Calculated properties

[HISS] Sc2Co3Ga (space group P63/mmc), (10-10) surface, 12.9 Å film: calculated band gap = 0.0 eV
[DFT-HSE06] tetragonal Ag2Zn2Sn(100) (space group No. 127), 11.8 Å thick: calculated band gap = 0.0 eV
[TASK] trigonal SrRuNiO6(11-20) (space group No. 149), 10.0 Å thick: calculated band gap = 0.3 eV
[DFT-HSE06] monoclinic Sr3In4Al2(010) (space group No. 12), 9.7 Å thick: calculated band gap = 0.0 eV
[HISS] hexagonal TaWCN (space group No. 187): calculated band gap = 0.0 eV
[DFT-r2SCAN] cubic Pd2AuBi(110) (space group No. 225), 9.3 Å thick: calculated band gap = 0.0 eV
[DFT-HSE06] Sc4BiTe3 (space group Cmmm): calculated band gap = 0.0 eV
[vdW-DF] hexagonal ScCuGe(10-10) (space group No. 189), 22.3 Å thick: calculated band gap = 0.0 eV
[r²SCAN+SOC] orthorhombic TiW2NbO8(100) (space group No. 35), 10.1 Å thick: calculated band gap = 0.0 eV
[DFT-PBEsol] orthorhombic SiSO (space group No. 24): calculated band gap = 3.4 eV
[DFT-PBEsol] tetragonal Zr3Co2Au (space group No. 123): calculated band gap = 0.0 eV
[DFT-PBEsol] Mg5CdS6, (010) film, about 11 Å thick ({110} on the underlying cubic axes): calculated band gap = 1.5 eV
[DD-r²SCANH] tetragonal SrAg2Te2 (space group No. 139): calculated band gap = 1.4 eV
[vdW-DF3-opt1] hexagonal CoSn8 (space group No. 189): calculated band gap = 0.0 eV
[DFT-HSE06] orthorhombic Pd6Cu5Ge (space group No. 65): calculated band gap = 0.0 eV
[DFT-HSE06] rhombohedral SrCa8Bi6(10-11) (space group No. 148), 14.8 Å thick: calculated band gap = 0.9 eV
[DFT-HSE06] tetragonal HfTi2ZrO (space group No. 123): calculated band gap = 0.0 eV
[DFT-HSE06] orthorhombic Al2VO5 (space group No. 63): calculated band gap = 2.2 eV
[HSE06+D3] monoclinic Zr3S2Se3Te (space group No. 8), 2D slab, layer count 1: calculated band gap = 0.7 eV
[DFT-HSE06] trigonal ordered In0.25Ga0.5Al0.25P(11-20) (space group No. 156), 7.8 Å thick: calculated band gap = 2.5 eV
[DFT-HSE06] orthorhombic PdIn2(010) (space group No. 70), 12.3 Å thick: calculated band gap = 0.0 eV
[DFT-HSE06] TaCrGaC (space group P-3m1), (11-20) surface, 7.5 Å film: calculated band gap = 0.0 eV
[DFT-r2SCAN] trigonal CaMg2PBi (space group No. 156): calculated band gap = 1.0 eV
[DFT-HSE06] Cd4HgSeTe4 (space group I-4): calculated band gap = 1.1 eV
[WC] Pt3Ni, (100) surface slab, ≈8-Å-thick layer: calculated band gap = 0.0 eV
[TASK] monoclinic ordered Y2NBr1.5Cl1.5 (space group No. 8): calculated band gap = 3.1 eV
[HSE12s] hexagonal ZrCu2Sn(10-10) (space group No. 194), 7.4 Å thick: calculated band gap = 0.0 eV
[DFT-HSE06] CdHgSeTe (space group R3m), (11-20) surface, 4.5 Å film: calculated band gap = 2.2 eV
[DFT-r2SCAN] tetragonal Au5Ag2Cu(100) (space group No. 139), 8.0 Å thick: calculated band gap = 0.0 eV
[PBE0@PBE] theta-alumina: calculated band gap = 7.3 eV; vs experiment: band gap 7.4 eV (θ)
[HSEsol+SOC] hexagonal SrAuBi (space group No. 186) (remark: doubtful: the k-points may have missed a band edge, or a crossing of bands): calculated band gap = 0.4 eV
[DFT-r2SCAN] La6ZnIn (space group I4/mmm), (100) surface, 10.6 Å film: calculated band gap = 0.0 eV